Computed values

crystal, symmetry, system, theory, result, expt.
ReIr, Pmma, -, r²SCAN, theoretical density 21.98 g cm⁻³; E_compound − E_competing phases -70 meV per atom; cohesion energy 7.65 eV/atom; N(EF) 0.45 per eV per atom, -
Sr2AgCu2V3O12, C2/c, -, r²SCAN+U, theoretical density 4.64 g cm⁻³; E_compound − E_competing phases 70 meV per atom, -
tetragonal MoB, -, -, r²SCAN, theoretical density 8.61 g cm⁻³; E_compound − E_competing phases -107 meV per atom; cohesion energy 6.44 eV/atom; N(EF) 0.31 per eV per atom, density = 8.8 g/cm³ (α)
AlInSb2, #160, -, r²SCAN+rVV10, theoretical density 5.03 g cm⁻³; E_compound − E_competing phases 15 meV per atom; cohesion energy 3.20 eV/atom, -
Ni3Ge, #139, -, r²SCAN, theoretical density 9.35 g cm⁻³; E_compound − E_competing phases 44 meV per atom; cohesion energy 4.66 eV/atom; N(EF) 0.54 per eV per atom, -
VRhO4, #18, no spin, r²SCAN+U, theoretical density 6.06 g cm⁻³, -
α-GeTe, R3m, -, r²SCAN+rVV10, theoretical density 6.11 g cm⁻³; cohesion energy 3.31 eV/atom, "density = 6.19 g/cm³ (rhombohedral), cohesive energy = 3.05 eV per atom (heats of formation)"
Au2FeCoO4, #166, -, r²SCAN+U, theoretical density 10.17 g cm⁻³; E_compound − E_competing phases 29 meV per atom, -
TeS2O8, #15, -, r²SCAN+rVV10, theoretical density 3.61 g cm⁻³; cohesion energy 4.07 eV/atom, -
SrNa3O, #129, -, r²SCAN, theoretical density 2.00 g cm⁻³; E_compound − E_competing phases 40 meV per atom; cohesion energy 2.72 eV/atom; N(EF) 0.29 per eV per atom, -
AlZnSbTe, #160, -, r²SCAN+rVV10, theoretical density 4.94 g cm⁻³; E_compound − E_competing phases 9 meV per atom; cohesion energy 3.04 eV/atom, -
Cu2PdTe, #139, -, r²SCAN, theoretical density 8.00 g cm⁻³; E_compound − E_competing phases 118 meV per atom; cohesion energy 3.61 eV/atom; N(EF) 0.65 per eV per atom, -
LuLiF4, #62, -, r²SCAN, theoretical density 6.58 g cm⁻³; E_compound − E_competing phases 62 meV per atom; cohesion energy 5.52 eV/atom, "LuLiF4 (scheelite, I41/a): density = 6.186 g/cm³ (300 K)"
Sn4Ga12ZnBa4P6, #217, -, r²SCAN, theoretical density 5.45 g cm⁻³; E_compound − E_competing phases 74 meV per atom; cohesion energy 3.34 eV/atom, -
γ-Mg2GeO4, -, -, r²SCAN, theoretical density 4.39 g cm⁻³; E_compound − E_competing phases -18 meV per atom; cohesion energy 5.23 eV/atom, density = 4.38 g/cm³ (spinel)
HfC2N4, #70, -, r²SCAN+rVV10, theoretical density 5.92 g cm⁻³; E_compound − E_competing phases 51 meV per atom; cohesion energy 6.53 eV/atom, -
BiSbSeS3, #12, -, r²SCAN+rVV10, theoretical density 5.63 g cm⁻³; E_compound − E_competing phases 28 meV per atom; cohesion energy 3.17 eV/atom, -
TaBO4, #141, -, r²SCAN, theoretical density 8.00 g cm⁻³; E_compound − E_competing phases -68 meV per atom; cohesion energy 7.18 eV/atom, density = 7.86 g/cm³ (behierite)
BiSc3Sb2, #71, -, r²SCAN, theoretical density 6.25 g cm⁻³; E_compound − E_competing phases 7 meV per atom; cohesion energy 4.27 eV/atom; N(EF) 0.15 per eV per atom, -
In2CdSiO6, #36, -, r²SCAN, theoretical density 6.32 g cm⁻³; cohesion energy 4.80 eV/atom, -
SiB3, #74, -, r²SCAN+rVV10, theoretical density 2.47 g cm⁻³; cohesion energy 5.97 eV/atom, density = 2.52 g/cm³ (orthorhombic)
NBrO3, P212121, -, rev-vdW-DF2, theoretical density 2.93 g cm⁻³; E_compound − E_competing phases 22 meV per atom, -
LiLu2AgMg8S12, Pm, -, r²SCAN, theoretical density 3.79 g cm⁻³; E_compound − E_competing phases 37 meV per atom; cohesion energy 4.26 eV/atom, -
BeCaF4, #88, -, r²SCAN, theoretical density 3.20 g cm⁻³; E_compound − E_competing phases 12 meV per atom; cohesion energy 5.46 eV/atom, -